DFT results

orthorhombic Mg2In4AlZnSn4 in I222, No. 23 | r2SCAN | theoretical band gap: 0.00 eV